Calculated properties

| Formula | Space group | Case | Theory | sub-direct-gap refractive index n(157 nm) | Birefringence Δn at 157 nm for a photon energy below the direct gap |
|---|---|---|---|---|---|
| ClF6PSr | P4/nmm | gap: G0W0, wavelength: 157, thickness: 500 | r2SCAN with independent particles and G0W0's gap, at 157 nm | 1.55 | 0.031 |